| compound | symmetry | case | functional | max. atomic spin moment m_s [μB] |
|---|---|---|---|---|
| CdMnTe2 | Cmmm | +2% biaxial strain in the (100) plane | r²SCAN | 4.389 |